| compound | symmetry | case | functional | remark | result |
|---|---|---|---|---|---|
| 2×1-reconstructed Si(100) with both atoms of each dimer terminated by one Cl apiece | - | B2H6 adsorbed, supercell area of 1.18 nm² | ωB97M-V//r2SCAN+rVV10 | not checked against measurements | adsorption energy of the intact molecule, negative when bound -0.21 eV |
| C2H4 adsorbate on the (101) surface of α-cristobalite SiO2 bearing 2.4 Me3SiO– and 2.4 OH groups per nm² | - | 0.61 intact molecules per nm² | r2SCAN+rVV10 | one of several forms of this termination | q_ads (Bader, net) 0.01 e; adsorption-induced vacuum level shift 0.01 eV |
| a Si dangling bond (backed by three O) with added H near the interface of SiO2 on Si(110) | - | 4.3 Å into the amorphous SiO2 from interface 2 | DFT (r2SCAN) | one site in one model; a lower structure may be missing; the same calculation in HSE06 missed its lab check | binding energy of H relative to a free H atom (positive if bound), charge state 0 before and after binding 4.25 eV; binding energy relative to an isolated H atom with the Fermi level at the Si valence band maximum (positive = bound) 3.71 eV; hydrogen binding energy referenced to the free atom for a Fermi level in the middle of the silicon band gap (positive when bound) 4.09 eV; binding energy E_b with respect to a free H atom (E_F at the Si CBM, E_b > 0 if bound) 4.25 eV |
| the aqueous equilibrium [Ga(H2O)6]³⁺ + Cl⁻ ⇌ [GaCl(H2O)5]²⁺ + H2O | - | - | r2SCAN-D4/SMD//B3LYP-D4 with no outer waters | the same calculation in ωB97M-V/SMD missed its lab check; the method's mean absolute error on like measurements is 8.8 log units | common logarithm of the equilibrium binding constant at 25 °C 12.0 |
| cubic carbon | Fd-3m, No. 227 | As interstitial defect, q = +2, spin S = 1/2 | DFT (PBEsol) | from a small supercell, whose images affect the defect strongly | minimum arsenic–carbon separation r_min 1.76 angstrom; As–C stretching force constant for the nearest C atom 30.4 eV/Å²; separation of arsenic from its 2nd nearest neighbouring carbon atom 1.76 angstrom; As–C stretching force constant for the 2nd nearest C atom 28.8 eV/Å²; d(As–C) for the 3rd nearest C atom 1.77 angstrom; As–C stretching force constant for the 3rd nearest C atom 24.8 eV/Å² |
| Cu(111) with adsorbed SiF4 and no other surface species or termination layer | - | 1.14 intact molecules per nm² | vdW-DF2 | the same calculation in r2SCAN+rVV10 missed its lab check | electronic adsorption energy ΔE_ads, exothermic negative -0.21 eV |
| a single Au adatom on Ta(110) | - | - | RPBE | the same calculation in r2SCAN+rVV10 missed its lab check on barriers | lowest hopping diffusion barrier 0.341 eV |
| h-BN | P63/mmc | Pt on B's site | r2SCAN+rVV10 with HSE06 band edges | - | ZPL for capture of a valence-band hole (initial charge state -1) 3.14 eV; d_FC (hole capture, initial charge state -1) 0.47 eV; average phonon energy ⟨ħω⟩ for hole trapping at a defect of charge -1 103 meV; lower bound on the Huang–Rhys factor S for hole capture in charge state -1 4.6; classical nonradiative hole-trapping barrier (defect charge -1 before capture) 3.78 eV; 300 K emission peak width (FWHM) for capture of a VBM hole by the -1 charge state 0.53 eV |
| gaseous GeClI | - | name: chloroiodogermylene | ωB97M-V//ωB97X-D3(BJ) | - | weight of Ge-centered 4p orbitals in the relaxed anion's excess-electron orbital 83 %; weight of I-centered 5p orbitals in the relaxed anion's excess-electron orbital 7 %; weight of Cl-centered 3p orbitals in the relaxed anion's excess-electron orbital 6 %; rms radius of the added electron's orbital at the anion equilibrium geometry 2.0 angstrom |
| hexagonal 2H-WSe2 (P63/mmc) with Se sites 2.08% occupied by As (6.7×10²⁰ dopants/cm³) | - | layered bulk crystal, periodic neutral dopants, pristine r2SCAN+rVV10 cell, no SOC | HSE06 on r2SCAN+rVV10 geometries | not checked against measurements | number of free holes per dopant atom 1; calculated intrinsic band gap of the host material 1.497 eV |
| the gas-phase reaction GeMe3(NiPr2) → GeMe3(NHiPr) + propene | - | - | PBE0-D3(BJ) | - | size of the imaginary frequency along the reaction coordinate at the transition state 914 cm⁻¹; d(C-H) of the breaking bond in the transition state 1.715 angstrom; d(N-C) of the breaking bond in the transition state 1.561 angstrom; forming N-H bond length in the transition state 1.136 angstrom |
| Cl-terminated Si0.5Ge0.5(100)-(2×1) surface with one Cl per dimer atom | - | etch step (*Si)2GeCl2 + Cl(g) → (*Si)GeCl3 + *Si• (Cl• breaking the Ge-Si back bond, from the Ge side; once the site has reacted with 1 Cl2), initial first coordination shell of one Ge: Cl at 2.14, 2.24 Å and Si at 2.37, 2.46 Å, in-plane cell area 1.22 nm² | r2SCAN+rVV10 | this method missed its lab check on barriers; includes the strain of a crowded layer; its electronic state is in doubt; one random arrangement of the alloy; semilocal DFT tends to lower or remove radicals' barriers; the etchant has already bound at the start; the path was followed in a higher electronic state; the saddle may be that of another motion; without the halogen atom's spin-orbit coupling | transition-state energy relative to the separated reactants -1.19 eV |
| the gas-phase reaction ZrCp2(OH)2 → ZrCp2(OH) + OH | - | - | PBE0-D3(BJ) | not checked against measurements | bond dissociation enthalpy at 298 K 425.4 kJ/mol; entropy of reaction at 298 K and 1 bar 173 J/(mol K) |
| amorphous AlOF | - | reaction Al(NH3)* + 3 F* → Al vacancy + AlF3(NH3)(g) at a top Al atom (originally bonded to 4 F and 2 O), in a rebuilt form of the surface, 1.39 nm² cell | r2SCAN+rVV10 | not checked against measurements; a state may be metastable; one site of one small amorphous model | energy change on desorption of the etch product 5.01 eV |
| a-In–Ga–Zn–O with cation ratio In:Ga:Zn = 3:1:2 | - | O atom (of a hydroxyl; neighbours In at 2.17 Å (which has 5 O), In at 2.29 Å (5 O), In at 2.38 Å (5 O); H at 0.972 Å; 0.97 Å from the defect) at an O vacancy holding two H (charge +2; as one H on metal and a hydroxyl; the missing O was bonded to 4 In; nearest metals In at 2.0 Å, In at 2.2 Å, In at 2.3 Å, In at 2.5 Å and Ga at 3.5 Å) | DFT (r2SCAN) | such values missed their lab check; a learned potential made the glass; includes a lasting rearrangement of the glass | ¹⁷O C_Q -5.99 MHz; η_Q 0.36 |
| gas-phase reaction Ge(iPr)4 → Ge(iPr)3 + iPr | - | - | PBE0-D3(BJ) | - | reactant Ge-C distance to the leaving group 1.983 angstrom; Wiberg-Mayer bond order to the leaving group (total) 0.87; reciprocal of the compliance constant of the bond that breaks 226 N/m; Bader charge of the leaving ligand in the reactant -0.38 e; bond snapping energy (electronic, unrelaxed fragments) 340 kJ/mol |
| gaseous InMe2(NEtMe)⁻ | - | doublet, anion of: (ethylmethylamido)dimethylindium | ωB97X-D3(BJ) | - | zero-point vibrational energy (ZPVE) 4.857 eV |
| gas-phase dissociative ionization e⁻ + Rh(EtCp)(CO) → Rh(EtCp) + CO⁺ + 2 e⁻ | - | - | r2SCAN-D4//ωB97X-D3(BJ) | not checked against measurements; a ground state's spin is unsure | thermochemical reaction threshold ΔE(0 K) 16.26 eV |
| α-alumina | - | N on the O site next to a Cu interstitial defect, most favourable atomic arrangement for each defect charge | DFT (r2SCAN) | not checked against measurements | lowest principal value of the force dipole tensor at defect charge q = 0 (positive when it dilates the crystal) 16.2 eV; P_2 (q = 0), elastic dipole tensor eigenvalue with P_1 ≤ P_2 ≤ P_3 (positive for expansion) 18.3 eV; largest eigenvalue of the defect force-dipole tensor at charge 0 (positive when the defect expands the lattice) 25.7 eV |
| the aqueous equilibrium [AlCl2(H2O)4]⁺ ⇌ [AlCl2(OH)(H2O)3] + H⁺ | - | - | ωB97M-V/SMD//B3LYP-D4 with 12 explicit outer waters | this method missed its lab check; the method's mean absolute error on like measurements is 1.6 log units; a structure keeps a stray imaginary mode | ionisation constant pKa at 25 °C 7.3; standard free energy of reaction (ΔG°_r, 25 °C) 41.9 kJ/mol |
| bare Ru(0001) | - | F atom (bonded to Hf, and to Ru of the surface; one of 3 alike) of intact adsorbed HfF4, coverage 0.99 per nm² | RPBE ΔSCF on r2SCAN+rVV10 geometries | not checked against measurements | ΔE_B(F 1s) relative to Hf-bonded F in HfF4 gas with the surface's pre-adsorption work function added -3.57 eV |
| isolated neutral Ar–Rb atom pair | - | lowest state found, referenced to the free atoms | scalar-relativistic Hartree-Fock | not checked against measurements | pair interaction energy at an interatomic distance of 3 Å 0.323 eV; pair interaction energy at an interatomic distance of 3.25 Å 0.191 eV; pair interaction energy at an interatomic distance of 3.5 Å 0.127 eV |
| a 3-layer stack of MoS2 in AbA BaB AbA stacking | - | sites lettered from the bottom, anions in capitals | r2SCAN+rVV10 | - | unit-cell parameter frozen at the single-layer value 3.171 angstrom |
| amorphous Ta2O5 with 4.7 OH per nm² | - | reaction Ru(tmm)(CO)3 → Ru(tmm)(CO)2* + CO (Ru(tmm)(CO)3 = tricarbonyl(trimethylenemethane)ruthenium) at a full inhibitor layer of aniline (bound by aniline + OH* → C6H6N* + H2O; 3.9 per nm²), less one molecule per cell,, 1.27 nm² cell | r2SCAN+rVV10 | not checked against measurements; one patch of a glass that a learned potential made; the slab has a lower form | transition-state energy relative to the separated reactants 1.36 eV; ΔE‡ (from the adsorbed state) 1.99 eV; ΔE_TS = E_TS(with inhibitor) − E_TS(without inhibitor), best site on each surface 0.67 eV; ΔE, separated reactants → adsorbed products 1.01 eV; reaction energy including product desorption, relative to the separated reactants 1.16 eV |